With r2SCAN+rVV10, we obtain for B1 Gd2 I5 Sc2 [C2/m] an exfoliation energy per unit area of 18.4 meV Å⁻², an exfoliation energy per atom of 63 meV/atom and a monolayer IP of 3.62 eV.

With r2SCAN+rVV10, we obtain for Ge1 Pd1 Se4 [P2/m] an exfoliation energy per unit area of 19.1 meV Å⁻², an exfoliation energy per atom of 72 meV/atom, an E_exf (lower-energy stacking) of 24.3 meV Å⁻² and a monolayer IP of 5.81 eV.

Calculations on Au1 Sb1 Se1 [Pca2₁] with r2SCAN+rVV10 yield an exfoliation energy per unit area of 25.8 meV Å⁻², an exfoliation energy per atom of 161 meV/atom and a monolayer IP of 5.23 eV.

Calculations on HgSbAs [C2/m] with r2SCAN+rVV10 yield an exfoliation energy per unit area of 35.2 meV Å⁻², an exfoliation energy per atom of 110 meV/atom, a density of states D(EF) of the free-standing layer of 0.32 per eV per atom, a work function of the layer of 3.97 eV and a monolayer thickness excluding van der Waals radii of 5.64 Å.

Calculations on Ni1 Ta1 Te2 [Pmna] with r2SCAN+rVV10 yield an exfoliation energy per unit area of 24.4 meV Å⁻², an exfoliation energy per atom of 75 meV/atom, a density of states D(EF) of the free-standing layer of 0.57 per eV per atom, a work function of the layer of 4.41 eV and a monolayer thickness excluding van der Waals radii of 4.65 Å.

With r2SCAN+rVV10, we obtain for Ca2 Ge2 La1 Zn2 [R3̄m] an exfoliation energy per unit area of 63.6 meV Å⁻², an exfoliation energy per atom of 140 meV/atom, an E_exf (lower-energy stacking) of 64.1 meV Å⁻², a density of states D(EF) of the free-standing layer of 0.71 per eV per atom and a work function of the layer of 3.35 eV.

With r2SCAN+rVV10, we obtain for zirconium(IV) telluride (ZrTe₂) [P6₃mc] an exfoliation energy per unit area of 19.1 meV Å⁻², an exfoliation energy per atom of 88 meV/atom, a density of states D(EF) of the free-standing layer of 0.22 per eV per atom, an energy overlap between the valence and conduction bands of a single layer of 0.18 eV and a work function of the layer of 4.97 eV.

With r2SCAN+rVV10, we obtain for PbAtF [P4/nmm] an exfoliation energy per unit area of 16.7 meV Å⁻², an exfoliation energy per atom of 50 meV/atom and a monolayer IP of 6.19 eV.

With r2SCAN+rVV10, we obtain for At2 Si1 Y2 [R3̄m] an exfoliation energy per unit area of 15.3 meV Å⁻², an exfoliation energy per atom of 48 meV/atom and a monolayer IP of 4.54 eV.

With r2SCAN+U+rVV10, we obtain for Ta2VF12 [P-1] an exfoliation energy per unit area of 17.6 meV Å⁻², an exfoliation energy per atom of 28 meV/atom and a monolayer IP of 6.02 eV.

With r2SCAN+rVV10, we obtain for Hf2SbSe6 [C2/m] an exfoliation energy per unit area of 16.9 meV Å⁻², an exfoliation energy per atom of 71 meV/atom, an E_exf (lower-energy stacking) of 18.5 meV Å⁻², a density of states D(EF) of the free-standing layer of 0.19 per eV per atom and a work function of the layer of 5.76 eV.

Calculations on V2MoTe6 [C2/m] with r2SCAN+rVV10 yield an exfoliation energy per unit area of 22.2 meV Å⁻², an exfoliation energy per atom of 82 meV/atom and a monolayer IP of 4.87 eV.

With r2SCAN+rVV10, we obtain for Br2 Mo2 S1 [Cmcm] an exfoliation energy per unit area of 15.3 meV Å⁻², an exfoliation energy per atom of 41 meV/atom, a monolayer IP of 5.06 eV, a monolayer electron affinity χ of 3.84 eV and a monolayer thickness excluding van der Waals radii of 6.30 Å.

Calculations on Se2 Ta5 [I4/mmm] with r2SCAN+rVV10 yield an exfoliation energy per unit area of 34.4 meV Å⁻², an exfoliation energy per atom of 55 meV/atom, a density of states D(EF) of the free-standing layer of 0.75 per eV per atom, a work function of the layer of 3.90 eV and a monolayer thickness excluding van der Waals radii of 8.93 Å.

With r2SCAN+rVV10, we obtain for AcHAt2 [R3m] an exfoliation energy per unit area of 14.1 meV Å⁻², an exfoliation energy per atom of 59 meV/atom and a monolayer IP of 6.43 eV.

Calculations on Sr3Pd [Cmcm] with r2SCAN+rVV10 yield an exfoliation energy per unit area of 51.3 meV Å⁻², an exfoliation energy per atom of 283 meV/atom, a density of states D(EF) of the free-standing layer of 0.74 per eV per atom, a work function of the layer of 2.79 eV and a monolayer thickness excluding van der Waals radii of 4.46 Å.

With r2SCAN+rVV10, we obtain for Ca2Cu3 [P-3m1] an exfoliation energy per unit area of 59.5 meV Å⁻², an exfoliation energy per atom of 173 meV/atom, a density of states D(EF) of the free-standing layer of 0.61 per eV per atom, a work function of the layer of 2.93 eV and a monolayer thickness excluding van der Waals radii of 4.55 Å.

Calculations on zinc tetracyanidoborate (ZnB₂C₈N₈) [P3̄m1] with r2SCAN+rVV10 yield an exfoliation energy per unit area of 24.8 meV Å⁻², an exfoliation energy per atom of 63 meV/atom, a monolayer IP of 10.07 eV and a monolayer electron affinity χ of 4.36 eV.

Calculations on Er1 Ge1 I2 Tm1 [R3m] with r2SCAN+rVV10 (remark: 4f levels left out) yield an exfoliation energy per unit area of 14.4 meV Å⁻², an exfoliation energy per atom of 43 meV/atom, a vacuum potential jump across the isolated layer of 0.02 eV and a monolayer thickness excluding van der Waals radii of 7.00 Å.

Calculations on NaSCN·2H2O [P-1] with r2SCAN+rVV10 yield an exfoliation energy per unit area of 23.8 meV Å⁻², an exfoliation energy per atom of 49 meV/atom, a monolayer IP of 6.09 eV and a monolayer electron affinity χ of 1.38 eV.

With r2SCAN+rVV10, we obtain for Co1 Pt1 S4 [C2/m] an exfoliation energy per unit area of 45.8 meV Å⁻², an exfoliation energy per atom of 157 meV/atom, an E_exf (lower-energy stacking) of 46.7 meV Å⁻² and a density of states D(EF) of the free-standing layer of 0.78 per eV per atom.

With r2SCAN+rVV10, we obtain for Ge2 Se3 [R3̄m] an exfoliation energy per unit area of 20.7 meV Å⁻², an exfoliation energy per atom of 50 meV/atom, an E_exf (lower-energy stacking) of 22.9 meV Å⁻², a density of states D(EF) of the free-standing layer of 0.45 per eV per atom and a work function of the layer of 5.15 eV.

Calculations on Co1 Se4 Ta1 [Pmn2₁] with r2SCAN+rVV10 yield an exfoliation energy per unit area of 22.1 meV Å⁻², an exfoliation energy per atom of 75 meV/atom, a density of states D(EF) of the free-standing layer of 0.17 per eV per atom, an energy overlap between the valence and conduction bands of a single layer of 0.15 eV and a work function of the layer of 5.23 eV.

With r2SCAN+rVV10, we obtain for S4 Te1 Zr1 [P2/m] an exfoliation energy per unit area of 17.1 meV Å⁻², an exfoliation energy per atom of 70 meV/atom and a monolayer IP of 6.21 eV.

Calculations on AuAsSe [P21/c] with r2SCAN+rVV10 yield an exfoliation energy per unit area of 25.3 meV Å⁻², an exfoliation energy per atom of 147 meV/atom and a monolayer IP of 5.18 eV.

Calculations on Ca1 I1 P1 Zn1 [R3̄m] with r2SCAN+rVV10 yield an exfoliation energy per unit area of 13.8 meV Å⁻², an exfoliation energy per atom of 25 meV/atom, an E_exf (lower-energy stacking) of 14.1 meV Å⁻² and a monolayer IP of 5.82 eV.

Calculations on Mg1 O8 Pt3 [R3̄m] with r2SCAN+rVV10 yield an exfoliation energy per unit area of 26.5 meV Å⁻², an exfoliation energy per atom of 73 meV/atom, an E_exf (lower-energy stacking) of 27.5 meV Å⁻², a work function of the layer of 7.61 eV and a monolayer thickness excluding van der Waals radii of 1.97 Å.

Calculations on AgIBr4 [C2/c] with r2SCAN+rVV10 yield an exfoliation energy per unit area of 11.4 meV Å⁻², an exfoliation energy per atom of 50 meV/atom and an E_exf (lower-energy stacking) of 13.5 meV Å⁻².

With r2SCAN+rVV10, we obtain for Br5 Cl1 Hf1 In2 [I4mm] an exfoliation energy per unit area of 21.6 meV Å⁻², an exfoliation energy per atom of 130 meV/atom, an interlayer binding energy without relaxation of the isolated layer of 29.3 meV Å⁻² and a vacuum potential jump across the isolated layer of 1.23 eV.

Calculations on indium thiobromide (InSBr) [P3m1] with r2SCAN+rVV10 yield an exfoliation energy per unit area of 14.2 meV Å⁻², an exfoliation energy per atom of 60 meV/atom, a vacuum potential jump across the isolated layer of 0.35 eV and a monolayer thickness excluding van der Waals radii of 3.04 Å.

With r2SCAN+rVV10, we obtain for Si1 Te3 Yb1 [R3̄] an exfoliation energy per unit area of 15.7 meV Å⁻², an exfoliation energy per atom of 72 meV/atom, an interlayer binding energy without relaxation of the isolated layer of 18.9 meV Å⁻², a density of states D(EF) of the free-standing layer of 0.58 per eV per atom and a work function of the layer of 5.92 eV.

Calculations on S1 Se1 Ta1 [R3m] with r2SCAN+rVV10 yield an exfoliation energy per unit area of 22.9 meV Å⁻², an exfoliation energy per atom of 76 meV/atom, a density of states D(EF) of the free-standing layer of 0.52 per eV per atom, a vacuum potential jump across the isolated layer of 0.22 eV and a net magnetic moment of the monolayer of 0.71 μB per formula unit.